Calculated properties

Within r²SCAN+rVV10 with HSE06 band edges, tetragonal Mo<sub>5</sub>Si<sub>3</sub> (101) deposited on rhombohedral ZnPdF<sub>6</sub> (01-12) (remark: this method failed a lab check: a barrier's change between two metals on one substrate) is found to have an electron barrier of 0.49 eV and a hole barrier of 3.41 eV.
Within r²SCAN+rVV10, hexagonal Cr<sub>2</sub>AlC (0001)/rhombohedral La<sub>4</sub>Ti<sub>3</sub>O<sub>12</sub> (0001) (remark: this method failed a lab check: work of separation) is found to have a work of separation of 2.21 J/m².
largely disordered CdTi/HfO<sub>2</sub>, with 7 O/nm² at the interface was studied in r2SCAN (remark: a learned potential made the glass; this method failed its lab check), where its effective work function equals 4.005 eV.
the Y<sub>3</sub>Si<sub>5</sub>–Si (110) interface, with segregated Sn was studied in r²SCAN with HSE06 band edges (remark: this method failed its lab check), where its electron barrier equals 0.41 eV and its hole barrier equals 0.70 eV.
Within r²SCAN+rVV10, Ag(111) on NbN(110) (rock salt structure) is found to have a spacing of 2.38 Å.
the AlAs<sub>0.0625</sub>Sb<sub>0.9375</sub>/Al<sub>0.875</sub>Ga<sub>0.125</sub>Sb heterojunction, strained to GaSb (110) was studied in HSE06+SOC, where its electron barrier from the first layer into the second equals 0.005 eV, its hole barrier from the first layer into the second equals -0.110 eV, its calculated first layer's gap equals 1.481 eV and its calculated second layer's gap equals 1.376 eV.
Within r²SCAN+rVV10, orthorhombic Ba<sub>3</sub>P<sub>4</sub> (110)/cubic CrN (100) is found to have a work of separation of 0.83 J/m², a shortest distance across of 2.48 Å and an interface dipole of -0.99 eV.
Within r²SCAN+rVV10 with HSE06 band edges, the tetragonal MgF<sub>2</sub> (100)/tetragonal LaOCl (001) heterojunction is found to have a valence offset (film less substrate) of -3.38 eV and a conduction offset (film less substrate) of 0.65 eV.
Within r²SCAN+rVV10, a HfNI/MoSe<sub>2</sub> heterobilayer is found to have a binding energy of 16.20 meV/Å², a spacing of 3.721 Å and an interface dipole of -0.085 eV.
the MgSe/Hg<sub>0.625</sub>Zn<sub>0.375</sub>Se heterojunction, strained to InP (001) was studied in HSE06+SOC, where its electron barrier from the first layer into the second equals -1.840 eV, its hole barrier from the first layer into the second equals -1.176 eV, its calculated first layer's gap equals 3.524 eV and its calculated second layer's gap equals 0.507 eV.
Zr<sub>3</sub>In/Al<sub>2</sub>O<sub>3</sub> was studied in r²SCAN with HSE06 band edges (remark: a learned potential made the glass; doubtful), where its hole barrier equals 4.663 eV.
Within HSE06, Se in place of Si at the interface of NiSi(001) on Si(001) (1.12×10¹⁴ per cm²) (remark: a nearly equal site gives another shift; the contact is strongly strained; the reference site may not be converged; an idealized interface; the same calculation in r2SCAN failed its lab check) is found to have a segregation energy (from the interior of Si) of -2.13 eV, a segregation energy (from the interior of NiSi) of -1.88 eV and a partition energy (inside NiSi less inside Si) of -0.25 eV.
Within r²SCAN+rVV10 with HSE06 band edges, the wurtzite-type BeO (11−20)/Au (001) interface is found to have an electron barrier of 5.68 eV.
Imma Zn2SnO4(001) [spinel (100)] on Pnnm RuSb2(010) was studied in r²SCAN+rVV10 with HSE06 band edges, where its valence offset (film less substrate) equals -1.23 eV and its conduction offset (film less substrate) equals 1.07 eV.
orthorhombic KAs (010)/rhombohedral InGaZnO<sub>4</sub> (11-20) was studied in r²SCAN+rVV10, where its work of separation equals 0.58 J/m², its shortest distance across equals 2.52 Å and its interface dipole equals -1.83 eV.
Within r²SCAN with HSE06 band edges, PdCoO2 on Ge(001) (remark: this method failed its lab check) is found to have an electron barrier of 0.48 eV and a hole barrier of 0.17 eV.
the tetragonal ZnGeAs<sub>2</sub> (100)/TiO<sub>2</sub> (112) [I4<sub>1</sub>/amd] heterojunction was studied in r²SCAN+rVV10 with HSE06 band edges, where its valence offset (film less substrate) equals 3.05 eV and its conduction offset (film less substrate) equals 0.48 eV.
tetragonal WSi<sub>2</sub> (110)/tetragonal CoPt (101) was studied in r²SCAN+rVV10, where its work of separation equals 4.34 J/m², its shortest distance across equals 2.46 Å and its contact potential equals -0.83 eV.
Within r²SCAN+rVV10 with dielectric-dependent hybrid r²SCAN band edges, the hexagonal ZnO (11-20)/cubic ZnS (100) heterojunction (remark: this method missed its lab check) is found to have a valence offset (film less substrate) of -0.74 eV and a conduction offset (film less substrate) of -1.34 eV. As measured, the interface of ZnS with ZnO has a valence band offset of 1.7 eV (ZnS's edge is the higher, film, 298 K, UPS) and a conduction band offset of 2.15 eV (ZnS's edge is the higher, film, derived from measured valence band offset and bandgap difference, UPS plus bandgaps).
Within r²SCAN+rVV10, trigonal Rb<sub>2</sub>PtC<sub>2</sub> (10-10)/tetragonal AlGaAs<sub>2</sub> (100) [zincblende (110)] is found to have a work of separation of 0.29 J/m², a shortest distance across of 3.35 Å and an interface dipole of -2.49 eV.
Within r2SCAN, the Pt<sub>3</sub>In–AlGaN<sub>2</sub> (10-10) interface is found to have an interface energy of 1.74 J/m².
Within r²SCAN+rVV10, the lithium niobate-type LiNbO<sub>3</sub> (11−20)/In (101) interface is found to have a spacing of 2.37 Å.
Within r²SCAN with HSE06 band edges, Ru<sub>3</sub>W/SiO<sub>2</sub> (remark: a learned potential made the glass; doubtful) is found to have a hole barrier of 5.017 eV.
Within r²SCAN+rVV10, P63/mmc WS2(0001) on Pnma CaSc2O4(100) is found to have a work of separation of 0.42 J/m², a shortest distance across of 3.04 Å and an interface dipole of 0.28 eV.